First-principles data

With transition-state theory on optB88-vdW//r2SCAN+rVV10, we obtain for the reaction O-H* + Hf(MeCp)2Me(OMe) → O-Hf(MeCp)2Me* + MeOH (Hf(MeCp)2Me(OMe) = methoxo(methyl)bis(methylcyclopentadienyl)hafnium) at a full inhibitor layer of bis(dimethylamino)dimethylsilane (bound by SiMe2(NMe2)2 + H* → SiC4H12N* + C2H7N; 1.7 per nm²), less one molecule per cell, on amorphous HfO2 with 6.7 OH per nm² (1.19 nm² cell, gas at 10 Pa) (remark: not checked against measurements; a spectator ligand has slipped on or left its metal; one patch of a glass that a learned potential made; with estimated vibrations) a log10(r_net / s⁻¹) per site at 150 °C, competing reactions neglected of -3.1, a log10(r_net / s⁻¹) per site at 250 °C, competing reactions neglected of -0.7 and a log10(r_net / s⁻¹) per site at 350 °C, competing reactions neglected of -0.8.
Calculations on the reaction Ta(NH)I2* → TaI2* + NH* on N-terminated ε-TaN(10-11) with harmonic transition-state theory on optB88-vdW//rev-vdW-DF2 (remark: the same calculation in rev-vdW-DF2 missed its lab check on barriers; the saddle has no imaginary mode on a rigid slab) yield a log₁₀ of the forward rate constant k_f (s⁻¹) at 200 °C of 1.7, a log₁₀ of the forward rate constant k_f (s⁻¹) at 300 °C of 3.6, a log₁₀ of the forward rate constant k_f (s⁻¹) at 400 °C of 4.9 and a common logarithm of the rate constant of the back reaction in s⁻¹ per site, at 300 °C and unit coverages of 7.5.